Simulation summary

According to r2SCAN, B_{In} in ordered In0.125Al0.875N (space group #8) (an ordered alloy) has an off-center distance of the B dopant, charge state +1 of 0.52 Å.
At the r²SCAN+rVV10 level, perovskite CaTiO3 with 1 Zn and 2 Nb both substituting for Ti per 8 formula units (lowest arrangement found, stress-free, space group P1) (remark: not checked against measurements) shows an effective number of neighbours coordinating titanium of 5.8, a maximum displacement of titanium atoms from their ideal sites of 0.12 Å, a mean Zn–X distance (X = bonded atom) of 2.068 Å, a shortest Zn–ligand distance of 2.049 Å, an effective number of neighbours coordinating zinc of 6 and a maximum displacement of zinc atoms from their ideal sites of 0.01 Å.
According to CCSD(T)//ωB97X-D3(BJ), the gas-phase dissociative ionization e⁻ + Htriaz → (CH3)2CHNN + NHiPr⁺ (rearranged) + 2 e⁻ (parent molecule: 1,3-diisopropyltriazene) has a thermochemical reaction threshold ΔE(0 K) of 6.86 eV.
At the HSE06 on r²SCAN geometries level, an O atom (neighbours Ga at 1.84 Å (which has 4 O), Zn at 1.94 Å (3 O), In at 2.19 Å (5 O), In at 2.50 Å (5 O); H at 2.25 Å; 2.25 Å from the defect) at an O vacancy holding one H (charge -1; as H on metal; the missing O was bonded to 2 In and 1 Zn; nearest metals In at 1.8 Å, In at 1.9 Å, Zn at 2.2 Å, Ga at 3.3 Å and Zn at 3.5 Å) in amorphous InGaZnO4 (cooled at 3 K/ps) (remark: such values missed their lab check; a learned potential made the glass; it may ionize in a larger cell; metals trap two of the electrons, and in HSE06 such forms are almost never as stable as charge +1) shows an electric quadrupole coupling constant C_Q of the O-17 nucleus of 2.28 MHz and an EFG asymmetry parameter η of 0.77.
At the r2SCAN level, an In atom (bonded to 5 O and 1 H; to 6 O without the defect; 2.06 Å from the defect) at an O vacancy holding two H (charge +2; as one H on metal and a hydroxyl; the missing O was bonded to 3 In and 1 Zn; nearest metals In at 2.1 Å, In at 2.3 Å, Zn at 2.3 Å, In at 2.6 Å and Ga at 3.3 Å) in amorphous indium gallium zinc oxide with an atomic ratio of In:Ga:Zn = 4:1:1 (remark: such values missed their lab check, which had only other elements; a learned potential made the glass) shows a quadrupole coupling constant C_Q of ¹¹⁵In of 140 MHz and an EFG asymmetry parameter η of 0.26.
According to r2SCAN, a freestanding 1.13-nm-thick (100)-oriented thin film of HfN (space group #225) (5 atomic layers, 300 K, current along [001]) (remark: not checked against measurements) has a G_ball/W (ΔE_F = -0.2 eV) of 13.0 G₀/nm, a G_ball/W (ΔE_F = -0.1 eV) of 12.9 G₀/nm, a G_ball/W (ΔE_F = +0.1 eV) of 12.9 G₀/nm and a G_ball/W (ΔE_F = +0.2 eV) of 13.2 G₀/nm.
At the harmonic transition-state theory on RPBE//rev-vdW-DF2 level, Br transfer to the surface (MoBr4* → MoBr3* + Br*) on the Si-terminated Mo3Si(110) slab with a preadsorbed Cl layer of 7.4 atoms nm⁻² (1.35 nm² cell) (remark: the layer rearranges into a higher form than its reference, and a lower one may exist; any barrier to entering the layer is left out; may be too fast, as any rise to the separated fragments isn't counted) shows a log10 of the probability of reaction per impinging gas molecule at 300 °C, provided the layer does not block it of -14.1.
According to r2SCAN, H_i at the 30° Sb-core Shockley partial in AlSb (space group #216) (Burgers vector 1/6⟨112⟩, line along ⟨110⟩, glide plane (111), core structure: glide set, with its core atoms paired along the line, one defect per 17.5 Å of line) (remark: this method missed its lab check in Si; the core shifts or is rebuilt, so it depends on the defects' spacing) has a binding energy to the dislocation in charge state 0 (positive = attractive) of 0.97 eV.
At the HSE06 level, substitutional N on the Si site near the Si(001) surface covered with SiO2 (1.5 Å into the Si from interface 2, at a site bonded to 2 O + 2 Si) (remark: one site in one model; its rebonding leaves an atom further out short of a bond) shows a net spin magnetic moment in charge state -1 of 0.00 μB, a d_min of the N atom (bond to Si, q = -1) of 1.760 Å and an IAO-based partial atomic charge on N at total charge -1 of -1.05 e.
At the G0W0@ωB97X-D3(BJ)//ωB97X-D3(BJ) level, gaseous AlHBr2 (name: dibromohydridoaluminium) (remark: not checked against measurements) shows an ionisation energy of occupied level 2, counted from the highest, degenerate levels grouped of 11.3 eV, an ionisation energy of occupied level 3, counted from the highest, degenerate levels grouped of 11.8 eV, an ionisation energy of occupied level 4, counted from the highest, degenerate levels grouped of 12.7 eV, an ionisation energy of occupied level 5, counted from the highest, degenerate levels grouped of 12.7 eV, an ionisation energy of occupied level 6, counted from the highest, degenerate levels grouped of 15.2 eV and an ionisation energy of occupied level 7, counted from the highest, degenerate levels grouped of 24.3 eV.
According to PBEsol, the band of the Si-H stretch of SiH bonded to Ge and two Si (one mode per cell) at the reacting site after the step SiH2* → SiH* + H* (bridging neighbouring atoms of two dimers in one row (Ge and Ge)) on otherwise clean Si(001)-(2×1) surface (2.4 nm² cell) (remark: not checked against measurements; the product may have lower forms; rough, from few k-points) has an absolute IR intensity A per cell (E ∥ surface, both directions summed) of 7.7 km/mol.
At the harmonic transition-state theory on rev-vdW-DF2 level, the reaction Mo((CH3)3CN)2(NH2)* → Mo((CH3)3CN)(NH2)* + (CH3)3CN* on Mo/N-terminated β-Mo2N(001) (remark: this method missed its lab check on barriers; the program warned about an electronic state; only an estimate, as no saddle converged) shows a log10 k_f(200 °C) in s⁻¹ of 3.9, a log10 k_f(300 °C) in s⁻¹ of 5.6, a log10 k_f(400 °C) in s⁻¹ of 6.7 and a log10 of the site-normalized backward rate constant in s⁻¹ at unit coverages, 300 °C of 3.4.
At the HSE06 level, interstitial Se in zinc-blende ZnSe (space group F-43m) (net spin 1 μB at charge +1 and 0 μB at charge 0) (remark: such values missed their lab check) shows a relaxation energy in charge state +1, from the equilibrium geometry of charge state 0 of 0.30 eV, a Huang–Rhys factor for lattice relaxation after the charge-state change 0 → +1, evaluated in charge state +1 of 20, an effective phonon energy at charge +1, +1/0 configuration coordinate of 13 meV, a relaxation energy in charge state 0, from the equilibrium geometry of charge state +1 of 0.36 eV, a Huang–Rhys factor for lattice relaxation after the charge-state change +1 → 0, evaluated in charge state 0 of 21 and an effective phonon energy at charge 0, +1/0 configuration coordinate of 16 meV.
At the HSE06 level, Mg_{Si}–B_{C} in 4H-SiC (space group #186) (in its lowest form at each charge) (remark: not checked against measurements) shows a relaxation volume ΔV_rel of the -2 charge state, Fermi energy at the valence band edge of 12.5 Å3, a relaxation volume (charge state -2, electron reservoir at the CBM) of 11.7 Å3, a linear strain dependence of the formation energy under in-plane biaxial tension on (001), defect charge -2, Fermi level pinned at the valence band edge of -361 meV/% and a dE^f/dε under [100] uniaxial tension, charge state -2, E_F = E_V of -143 meV/%.
According to r²SCAN ΔSCF on r²SCAN+rVV10 geometries, a Si atom (in a molecule with no bond to the surface; bonded to N and 3 C; one of 2 alike) of intact adsorbed SiMe3(NHSiMe3) on hydroxylated α-Al2O3(0001), with 15.3 bridging OH per nm² (coverage 0.73 per nm²) (remark: its lab check passed, but had no case like this) has a BE(Si 2p3/2) relative to E_vac of the surface prior to adsorption (single-line experimental calibration) of 104.93 eV.
According to rev-vdW-DF2, the reaction Ni(iPr-dad)2* → Ni(iPr-dad)* + iPr-dad* on Al/Ni-terminated NiAl(110) precovered with 7.3 CH3 per nm² (1.64 nm² cell, iPr-dad: 1,4-diisopropyl-1,4-diazabutadiene) (remark: this method missed its lab check on clean surfaces' barriers; the clean surface's value is doubtful) has a ΔE_a,app (covered − clean), with gas-phase reference states of 1.82 eV.
According to r2SCAN, a Ga atom (with a share of the trapped electrons; neighbours O at 1.85, 1.87 and 1.90 Å; nearest metal Ga at 2.44 Å; 3.36 Å from the defect) at interstitial H (charge -1; as a hydroxyl; nearest metals Ga at 2.4 Å, Ga at 2.6 Å, Ga at 3.0 Å, Ga at 3.4 Å and Ga at 3.4 Å) in amorphous Ga2O3 (remark: not checked against measurements; a learned potential made the glass; metals trap two of the electrons; includes a lasting rearrangement of the glass; without the cell's charged background, about 0.2 eV higher per unit of positive charge; with the core hole its sign may differ) has an initial-state gallium 1s core-electron binding energy minus its mean value in the film without defects of -0.77 eV and an initial-state Ga 1s core-level binding energy shift relative to the same atom in the defect-free structure of -0.63 eV.
At the LDA level, a 4-layer GaS stack with AbbA BaaB AbbA BaaB stacking (sites lettered from the bottom, anions in capitals) (remark: not checked against measurements; the LDA lacks long-range dispersion) shows a binding energy per interface between layers of 8.46 meV/Å^2.
According to DD-r²SCAN, Cd on Ga's site next to Mg on Ga's site in wurtzite GaN (space group P63mc) (net spin 1 μB at charge -1 and 0 μB at charge -2) (remark: the pair isn't bound at some charges; such values missed their lab check) has an emission linewidth at 0 K for electron capture by the -1 charge state of 0.40 eV and a PL band width W(0 K) for hole capture by the -2 state of 0.34 eV.
At the r2SCAN level, diffusion of the N self-interstitial along the Σ13 (31-40) twin boundary in WC-type TaN (remark: not checked against measurements) shows an energy barrier to migration along [0001] of 1.92 eV, an energy barrier to migration along [5-720] of 7.16 eV, an excess migration barrier over bulk for the easiest direction of -0.78 eV and a migration barrier in the easiest direction minus the bulk's, plus the segregation energy of -5.97 eV.
At the B3LYP-D4/C-PCM level, the aqueous oxidation of the Ge-H bond of GeH2(SiH3)-H (a cluster model of SiGe) by ClO⁻ (3 further explicit waters, etchant at 1 mol/L, one-step oxidation) (remark: this method missed its lab check; B3LYP-D4 and ωB97M-V disagree, so the saddle may be misplaced; only the oxidant's O transfer was searched, and its Cl transfer may be much faster; ωB97M-V's barriers for Ge and SiGe are far above those from measured etch rates) shows a free energy difference at 25 °C between the two points that fix the ωB97M-V barrier (upper minus lower) of 93.6 kJ mol⁻¹.
According to HSE06, an added Cl atom (bonded to 1 C at 1.77 Å; 0.8 Å into the amorphous SiO2 from the interface at the C face (000-1) of 4H-SiC) at a C dangling bond (backed by three Si) with added Cl (charge 0; 0.1 Å into the 4H-SiC from the interface at the C face (000-1) of 4H-SiC) in a stack of SiO2 on the {0001} faces of 4H-SiC (remark: one small model of the interface) has a chlorine partial atomic charge (IAO scheme, ground state) of 0.03 e.
At the ωB97X-D3(BJ) level, gaseous Cu(acac)(thf) (name: (acetylacetonato)(tetrahydrofuran)copper) shows a zero-point energy of 6.326 eV.
At the HSE06 on r²SCAN geometries level, Zn2SnO4 (P4122), with 6.25% of Zn replaced by In (1.5 × 10^21 cm^-3) (periodic array of neutral dopants, site beside 6 O, at the undoped r2SCAN lattice, site symmetry 2, no spin-orbit coupling) (remark: this method missed its lab check; another form is close in energy, and other methods may prefer it) shows a free-carrier optical mass for light polarised along c (rigid-band host, equal electron concentration) of 0.449 m_0 and a m*_opt ⊥ c (undoped host, rigid bands, same n) of 0.457 m_0.